DFT results

compound & symmetry & case & method & remark & result \\
\hline
CoPS & Pmn21 & (110) facet, d_slab = 13.3 Å & r²SCAN+rVV10 & - & electron affinity (EA) 5.0 eV \\
BC4CuN4 & P-43m & substitutional F impurity at the N site (F_N), 1 of 16 replaced & HSE06 & - & calculated occupied-unoccupied gap 2.943 eV \\
Al3InN6Sc2 & P-3m1 & neutral interstitial N (N_i), 48-atom supercell, referenced to the pure elements & HSE06 & doubtful: it includes the strain energy of another functional's geometry & defect formation energy 4.7 eV \\
Al2CoCuRu2 & P4/mmm & - & PBEsol+DMFT & - & max. long-lived d moment (PM state) 0.257 μB; highest instantaneous on-site magnetic moment of the d electrons 1.491 μB; effective mass enhancement 1.323 \\
As5S3SbSe6 & Cm & - & rev-vdW-DF2 & - & median optical excitation energy 2.150 eV; mixing energy relative to Sb2SSe2 and As2SSe2 in the R-3m structure 5.637 meV per atom \\
Y4CNO2 & I4/mmm & neutral N-on-C antisite, 32-atom cell, from the pure elements & MS0 & doubtful: it includes the strain energy of another functional's geometry & defect formation energy -2.3 eV \\
GeMgPb2S4 & Pmm2 & - & r2SCAN & - & mean atomic volume 23 A^3/atom \\
Mn2Ni9Sb & P4/mmm & substitutional Sn impurity at the Sb site (Sn_Sb), 1 of 4 replaced & PBEsol & - & cell length a 3.582 angstrom; cell length c 10.61 angstrom; mean dopant–neighbour distance over the 12 closest atoms 2.583 angstrom; atomic volume change ΔΩ/Ω0 -0.054 % \\
SbSc6Se5 & C2/m & (010) facet, d_slab = 17.4 Å & HSE12s & - & workfunction 3.0 eV \\
ordered AlAs0.4Sb0.6 & R3m & (11-20) facet, d_slab = 6.3 Å & HSE06 & - & VBM depth below vacuum 5.5 eV \\
N3NbTa5 & R3 & neutral Nb vacancy (V_Nb), 36-atom supercell, referenced to the pure elements & r2SCAN & - & defect formation energy 2.1 eV \\
BiCdClS2 & C2/m & (100) facet, d_slab = 12.7 Å & PBEsol & - & electron affinity (EA) 4.2 eV \\
Co8Mo3Sc & P-1 & middle impurity pair & HSE06 & - & DOS near EF (about ±0.4 eV) 0.569 states/eV per atom \\
Se6VZr2 & R-3 & - & PBEsol & - & magnetization M 0.1 Bohr magnetons per atom \\
L12 FePd3 & - & (311) facet, d_slab = 4.6 Å & AM05 & - & workfunction 4.6 eV \\
AgMnTiS4 & Imma & neutral Mn interstitial, 28-atom cell & HSEsol & - & net spin magnetisation per cell 5.339 μB; maximum local spin moment 4.214 μB \\